Simulation summary

gas-phase reaction Ag(NMe2) → Ag + NMe2 by PBE0-D3(BJ) (remark: not checked against measurements) -> bond dissociation enthalpy at 298 K 101.5 kJ/mol, reaction entropy at 298 K and 1 bar 130 J/(mol K)
amorphous InGaZnO4 with 6.9 OH per nm², reaction aniline → NHPh* + H* (by N-H scission), 1.16 nm² cell by optB88-vdW//r2SCAN+rVV10 (remark: not checked against measurements; one patch of a glass that a learned potential made; the slab has a lower form) -> reaction energy (from the separated reactants to the adsorbed products) -1.32 eV
short-circuited W(110)/Hf0.5Zr0.5O2(001)/W(110) capacitor with a polar Pca2_1 film, 8 cation planes thick, ordered alloy, bcc W strained to fit the film, abrupt single-domain model, polarization counted from cubic fluorite, with 1/2 O added for each outermost cation at its top interface, polarized toward the top interface by r2SCAN+rVV10 (remark: not checked against measurements) -> shift of the top interface's electron barrier from the stoichiometric interface's -0.50 eV
amorphous W4N with one W atom replaced by Ru, mean over sites by r2SCAN (remark: not checked against measurements; a learned potential made the glass) -> substitution energy (against bulk Ru and bulk W) -0.16 eV